{"compound": "aluminum nitride", "system": "Li_Al-Ga_Al associate, charge +1, spin 3/2, about Cs symmetry, nucleus: Al with 4 N at 1.87 to 1.89 Å, 3.81 Å from the atom with the most spin, mean of 2 alike", "method": "PBEsol on HSE06 geometries", "²⁷Al quadrupolar coupling constant [MHz]": 2.83, "local spin population from Voronoi analysis [electrons]": 0.002}